r2SCAN meta-GGA predicts that a (100)-oriented surface of indium copper oxide (In3Cu5O4) (space group P2, no. 3) (9.0 Å film) has an average DOS within approximately ±0.2 eV of the Fermi level of 0.061 states/eV per atom.
DFT (PBEsol) predicts that the (111) surface of NiAg3 (space group Pm-3m) (6.8 Å film) (remark: doubtful) has an average DOS within approximately ±0.2 eV of the Fermi level of 0.515 states/eV per atom.
PW91 gives a (11-20)-oriented surface of GaInNSb (space group R3m, no. 160) (7.8 Å film) an electron affinity χ of 4.27 eV.
DFT (PBE) gives a (100)-oriented surface of lithium nickel oxide (LiNiO2) (space group C2/m, no. 12) (4.8 Å film) a largest local magnetic moment (spin contribution) of 0.636 μ_B.